DFT results

Crystal  System  Functional  Remark  Result
interstitial H near the interface of SiO2 on GaN(1-100)  5.3 Å into the GaN from interface 1, bonded to 1 N at charge +1, bonded to 3 Ga at charge -1  TASK  one site in one model; its depth differs with its charge; the same calculation in HSE06 missed its lab check  effective correlation energy U for defect charge q = 0 -2.00 eV
indium substituting for silicon near the interface of amorphous SiO₂ on amorphous InGaZnO₄  site in the amorphous SiO₂ film, 5.8 Å off interface 2, CN = 4 (O)  HSE06 hybrid DFT  one site in one model; involves a charge at which the stack's own anions bond to each other; not converged with the cell's size; this method missed its lab check  effective correlation energy U for defect charge q = +1 0.75 eV; effective correlation energy U for defect charge q = 0 -1.16 eV
V_Si near the Al₂O₃/4H-SiC(0001) interface  4.0 Å from the Al₂O₃/4H-SiC(000-1) interface (C face, interface 2), on the SiC side, site bonded to 4 C  HISS  one site in one model; the defect moves or rebonds away from this site; includes a wider rearrangement of the stack; involves a charge that breaks a bond of the interface's own; not converged with the cell's size; a broken-symmetry spin state; the same calculation in HSE06 missed its lab check  effective correlation energy U for defect charge q = -1 -1.16 eV; effective correlation energy U for defect charge q = -2 2.03 eV
missing O atom near the interface of noncrystalline SiO₂ with the β-Ga₂O₃(-201) surface  6.1 Å from interface 1 on the β-Ga₂O₃ side, 4-fold Ga-coordinated site  TASK  one site in one model; not converged with the cell's size; the same calculation in HSE06 missed its lab check  effective correlation energy U for defect charge q = +1 -1.25 eV
interstitial H near the Al₂O₃/Al₀.₂₅Ga₀.₇₅N(0001) interface  5.0 Å into the Al0.25Ga0.75N from interface 2, the N face, (000-1), of Al0.25Ga0.75N against Al2O3, bonded to 1 N at charge +1, bonded to 2 Al + 1 Ga at charge -1  r2SCAN meta-GGA  one site in one model; the same calculation in HSE06 missed its lab check  effective correlation energy U for defect charge q = 0 -2.30 eV
interstitial H near the Si₃N₄/GaN interfaces on both polar faces  Si₃N₄ on N-face GaN(000-1), interface 2, 2.5 Å deep in the GaN, 1 N neighbours for q = +1, 2 Ga for q = -1  HSE06 hybrid DFT  one site in one model; the H stays a proton, with its electrons on the stack's own atoms; this method missed its lab check  effective correlation energy U for defect charge q = 0 -0.57 eV
C on Hf's site near the interface of monoclinic HfO2(001) on amorphous SiO2  0.4 Å from interface 2 on the m-HfO₂ side, 7-fold O-coordinated site  TASK  one site in one model; includes a wider rearrangement of the stack; involves a charge at which the stack's own anions bond to each other; the same calculation in HSE06 missed its lab check  effective correlation energy U for defect charge q = +1 -0.10 eV
gallium substituting for hafnium near the interface of amorphous HfO₂ on amorphous InGaZn₄O₇  site in the amorphous HfO₂ film, 1.2 Å off interface 2, CN = 6 (O)  TASK  one site in one model; involves a charge at which the stack's own anions bond to each other; not converged with the cell's size; the same calculation in HSE06 missed its lab check  effective correlation energy U for defect charge q = 0 -0.30 eV
vacant O site near the interface of SiO₂ on the (110) surface of Si₀.₇₅Ge₀.₂₅ strained to Si  site in the amorphous SiO₂ film, 5.1 Å off interface 1, CN = 2 (Si)  HISS  one site in one model; the carrier is trapped on other atoms nearby; its rebonding leaves an atom further out short of a bond; the defect moves or rebonds away from this site; not converged with the cell's size; the same calculation in HSE06 missed its lab check  effective correlation energy U for defect charge q = +1 -1.23 eV
missing O atom near the interface of SiO₂ with 4H-SiC(1-100)  site in the amorphous SiO₂ film, 0.4 Å off interface 1, CN = 2 (Si)  HISS  one site in one model; its rebonding leaves an atom further out short of a bond; involves a charge that breaks a bond of the interface's own; the same calculation in HSE06 missed its lab check  effective correlation energy U for defect charge q = 0 2.53 eV; effective correlation energy U for defect charge q = -1 0.81 eV
O interstitial near the amorphous HfO₂/amorphous In₂O₃ interface  0.3 Å from interface 2 in a-HfO₂, coordinated by 1 Hf and 2 O in the +2 charge state and by 3 Hf in the -2 charge state  r2SCAN meta-GGA  one site in one model; not converged with the cell's size; its depth differs with its charge; the same calculation in HSE06 missed its lab check  effective correlation energy U for defect charge q = 0 1.51 eV
an O vacancy near the interface of amorphous SiO2 on monolayer MoS2  3.5 Å into the amorphous SiO2 from interface 2, at a site bonded to 2 Si  HSE06+D3(BJ)  one site in one model; includes a wider rearrangement of the stack; not converged with the cell's size; this method missed its lab check  effective correlation energy U for defect charge q = +1 -0.69 eV